Calculated properties

| formula | symmetry | system | functional | remark | result |
|---|---|---|---|---|---|
| NaLi3WO5 | P-1, no. 2 | - | r2SCAN | - | ΔEf -2.33 eV per atom |
| Sn2Mo3O8 | Cm, no. 8 | - | HSE06 | - | calculated band gap 2.00 eV |
| Rb3Lu2CrO6 | C2/m, no. 12 | - | r2SCAN | - | ΔEf -2.60 eV per atom |
| ThHfIr2 | P21/m, no. 11 | - | r2SCAN | - | calculated band gap 0.00 eV |
| LiFe6Zn2Ge4 | P6/mmm | - | r2SCAN | - | V/N 13.9 Å3/atom |
| Li2FeSi5O12 | C2, no. 5 | - | r2SCAN | - | V/N 9.9 Å3/atom |
| Cs2NaMoF6 | Fm-3m | gap: HSE06, wavelength: 589, thickness: 500 | r2SCAN with independent particles and HSE06's gap | - | ion-clamped dielectric constant within the independent-particle approximation (IPA) 2.41 |
| YCrO4 | I41/a | - | PBE+U | the magnetic order is undecided | net magnetization 0.17 μ_B/atom |